Computed values

| Crystal | Space group | Case | Method | Remark | Widening of HSE06's gap by G0W0 [eV] |
|---|---|---|---|---|---|
| Al2CS | I-42d | - | derived from G0W0@HSE06 | - | 0.66 |
| Ca$_{3}$Al$_{3}$N$_{5}$ | P$\bar{1}$ | - | derived from G0W0@HSE06 | - | 0.71 |
| BaAlF5 | P212121 | start: HSE06 | derived from G0W0@HSE06 | - | 2.94 |
| Ho2O2Te | I4/mmm | - | derived from G0W0@HSE06 | 4f levels left out | 0.73 |
| Ba$_{4}$GaSbO$_{8}$ | Cmmm | - | derived from G0W0@HSE06 | - | 0.91 |
| GaAl$_{2}$N$_{3}$ | Cm | - | derived from G0W0@HSE06 | - | 0.86 |
| Rb$_{2}$LiVS$_{4}$ | Fddd | - | derived from G0W0@HSE06 | - | 0.89 |
| HoTa$_{7}$O$_{19}$ | P$\bar{6}$c2 | - | derived from G0W0@HSE06 | 4f levels left out | 0.66 |
| InAlSb$_{2}$ | P$\bar{4}$m2 | - | derived from G0W0@HSE06 | - | 0.22 |
| Ta$_{2}$O$_{3}$(TeO$_{3}$)$_{2}$ | P2$_{1}$/c | - | derived from G0W0@HSE06 | - | 0.90 |
| Tl$_{2}$Sr$_{2}$O$_{5}$ | Cmc2$_{1}$ | - | derived from G0W0@HSE06 | - | 0.58 |
| Pr2PbSi2S8 | Cc | - | derived from G0W0@HSE06 | 4f levels left out | 0.72 |
| Ga4GeO7 | Pmn21 | - | derived from G0W0@HSE06 | - | 1.51 |
| InSbS3 | P21/m | - | derived from G0W0@HSE06 | - | 0.15 |
| Cd$_{3}$BeS$_{4}$ | I$\bar{4}$2m | - | derived from G0W0@HSE06 | - | 0.58 |
| Na$_{2}$Sn$_{2}$O$_{3}$ | I2$_{1}$3 | - | derived from G0W0@HSE06 | - | 0.59 |